Simulation summary

Compound	Space group	Case	Functional	Remark	Result
SiC (polytype 3C, space group F-43m, dopant Te, C-site dopant occupancy 3.12%, concentration 1.5×10²¹ cm⁻³)	-	periodic array of neutral dopants, at the undoped r2SCAN lattice, no spin-orbit coupling	LAK on r²SCAN geometries	not checked against measurements	dopant scattering potential for electrons (rms matrix element times cell volume, between states 1.44 Å⁻¹ apart and 0.00 eV from the band edge) 210 eV Å³
gaseous Si(OH)(OtBu)3⁺	-	doublet, cation of: tris(tert-butoxy)(hydroxy)silane	ωB97X-D3(BJ)	-	Hirshfeld charge on the Si atom 0.58 e; Hirshfeld charge on the hydroxo ligand -0.09 e; least positive Hirshfeld charge on one tert-butoxo ligand 0.00 e; most positive Hirshfeld charge on one tert-butoxo ligand 0.51 e; Hirshfeld spin population on the Si atom 0.02; Hirshfeld spin population on the hydroxo ligand 0.00
gaseous Ir(CO)3(NO)⁻	-	doublet, anion of: tricarbonyl(nitrosyl)iridium	ωB97X-D3(BJ)	-	largest C-Ir-N angle 132 degrees
gas-phase ion-pair dissociation e⁻ + IrF2Cl2 → IrFCl2⁺ + F⁻ + e⁻	-	-	PBE0-D3(BJ)//ωB97X-D3(BJ)	not checked against measurements; a ground state's spin is unsure	thermochemical threshold energy at 0 K 9.91 eV
AlN(0001), with NH2 on three in four of the top Al atoms and NH3 on the rest	-	reaction N-H* + Ru(tmm)(CO)3 → N-Ru(CO)3(tmm·H)* (with one of the surface's NH2 pulled off it and onto the Ru in the product's settled form, so that the unit has no bond to the surface; Ru(tmm)(CO)3 = tricarbonyl(trimethylenemethane)ruthenium), 1.00 nm² cell	r²SCAN+rVV10	not checked against measurements; a product has no bond to the surface, and might desorb; other bonds change too; the polar slab has an unscreened field	reaction energy (from the separated reactants to the adsorbed products, with the surface annealed) 1.47 eV
amorphous gallium-zinc oxide (1:5 Ga:Zn)	-	O atom (bonded to 5 Zn at 1.92 to 2.31 Å), defect-free, quenched sample 2	DFT-r2SCAN	such values missed their lab check; a learned potential made the glass	quadrupole coupling C_Q of ¹⁷O -1.63 MHz; field-gradient asymmetry η 0.78
amorphous indium-gallium oxide (2:1 In:Ga)	-	O atom (bonded to 4 In at 2.10 to 2.43 Å), defect-free, quenched sample 1	LAK on r²SCAN geometries	such values missed their lab check; a learned potential made the glass	quadrupole coupling C_Q of ¹⁷O 2.30 MHz
in-layer Mo interstitial in free-standing 2H Janus MoSSe monolayer	-	-	r²SCAN+rVV10	the same atoms are lower as another defect; such values missed their lab check	transition level above valence band (0/-1) 1.77 eV; transition level below conduction band (0/-1) -0.10 eV; transition level relative to the vacuum level (0/-1) -4.11 eV; transition level above valence band (-1/-2) 2.16 eV; transition level below conduction band (-1/-2) -0.49 eV; transition level relative to the vacuum level (-1/-2) -3.72 eV
diamond cubic elemental silicon	No. 227	substitutional Re atom (Re_Si), net spin 2 μB at charge +1 and 1 μB at charge 0	DD-r²SCAN	such values missed their lab check	emission width at 0 K (electron capture at charge +1) 0.11 eV
amorphous In-Zn oxide (In:Zn = 5:1)	-	In atom (bonded to 5 O; to 6 O without the defect; 3.85 Å from the defect) at interstitial H (charge -1; as a hydroxyl; nearest metals Zn at 2.5 Å, In at 2.6 Å, In at 2.8 Å, In at 2.9 Å and In at 2.9 Å)	LAK on r²SCAN geometries	such values missed their lab check, which had only other elements; a learned potential made the glass; it may ionize in a larger cell; metals trap two of the electrons, and in HSE06 such forms are almost never as stable as charge +1; includes a lasting rearrangement of the glass	quadrupole coupling C_Q of ¹¹⁵In -128 MHz
bare monoclinic ZrO2(-111)	-	ordered monolayer of the carboxylic acid C7H6O2 (R-COOH → RCOO* + H*, R = phenyl, H* on a surface anion), 2.25 molecules per nm², 1 per cell	r²SCAN+rVV10 on rev-vdW-DF2 geometries	not checked against measurements	reaction energy per molecule (from the uncoated surface and the gas, negative if favourable) -2.90 eV
reaction TiCpCl3(g) + 3 Al(CH3)3(g) + 9/2 H2(g) → TiAl(s) + AlCp(g) + AlCl3(g) + 9 CH4(g)	-	-	CCSD(T) with measured sublimation enthalpies and rev-vdW-DF2's formation energy of the solid	-	reaction enthalpy at 298 K -3.90 eV
gas-phase dissociative electron attachment e⁻ + TaMe4 → TaMe3⁻ + CH3	-	-	PBE0-D3(BJ)//ωB97X-D3(BJ)	not checked against measurements; a structure keeps a stray imaginary mode; a ground state's spin is unsure	thermochemical threshold energy at 0 K 2.83 eV
e + NbOBr2 → Br + NbOBr+ + 2e (dissociative ionization, gas phase)	-	-	B2GP-PLYP-D3(BJ)//ωB97X-D3(BJ)	not checked against measurements	thermochemical threshold energy at 0 K 11.97 eV
amorphous gallium-zinc oxide (1:2 Ga:Zn)	-	Zn atom (bonded to 4 O; 3.14 Å from the defect) at an O vacancy (charge 0; the missing O was bonded to 1 Ga and 3 Zn; nearest metals Zn at 1.5 Å, Ga at 1.7 Å, Zn at 2.0 Å, Zn at 3.1 Å and Zn at 3.2 Å)	HSE06 on r²SCAN geometries	such values missed their lab check; a learned potential made the glass	quadrupole coupling C_Q of ⁶⁷Zn -28.4 MHz
Ru(s) formation from Ru(CH2CHCHCH2)(CO)3(g) and 4 HCOOH(g) with 11 CO(g) and 7 H2(g) as by-products	-	-	CCSD(T) with measured sublimation enthalpies	-	reaction enthalpy at 298 K 6.96 eV